DFT results

r²SCAN+rVV10 run on In4N3O [P-43m] finished: heat of formation = -0.40 eV atom⁻¹
r²SCAN+D4 run on BiTe2 [P-3m1] finished: heat of formation = -0.09 eV atom⁻¹
r²SCAN run on K2TaNbO6 [R3m] finished: heat of formation = -2.85 eV atom⁻¹
r²SCAN+rVV10 run on Ba2GeTe [Cmcm] finished: heat of formation = -1.36 eV atom⁻¹
r²SCAN run on ordered Mg0.75Cd0.25Se0.125S0.875 [I4/mmm] finished: heat of formation = -1.39 eV atom⁻¹
r²SCAN run on MgCd2ZnO4 [Imma] finished: heat of formation = -1.70 eV atom⁻¹
r²SCAN+U run on O4Ti3 [I41md] finished: heat of formation = -2.94 eV atom⁻¹
r²SCAN+rVV10 run on Cl16Ga7Hf16N16 [P-3] finished: heat of formation = -1.84 eV atom⁻¹
r²SCAN+U run on BiNiO3 [P212121] finished: heat of formation = -1.17 eV atom⁻¹
r²SCAN+rVV10 run on Ga2Se2Si3 [P-3m1] finished: heat of formation = -0.38 eV atom⁻¹
HSE06 run on AlLaO6Te [P-6c2] finished: heat of formation = -2.45 eV atom⁻¹
r²SCAN run on M-Nb2O5 finished: heat of formation = -2.87 eV atom⁻¹; vs experiment: Nb2O5 (phase not stated): formation enthalpy -1940 kJ/mol (298 K)
r²SCAN run on Ti2MoCu [P4/mmm] finished: heat of formation = -0.13 eV atom⁻¹
r²SCAN run on TiGeSi [C2/c] finished: heat of formation = -0.43 eV atom⁻¹
r²SCAN run on HfInNSc [P-6m2] finished: heat of formation = -1.27 eV atom⁻¹
PBEsol run on Ag2CaSc [P4/mmm] finished: heat of formation = -0.30 eV atom⁻¹